First-principles data

- Ge15RuTe8Se8 (space group P1): r²SCAN atomic volume 25 Å3/atom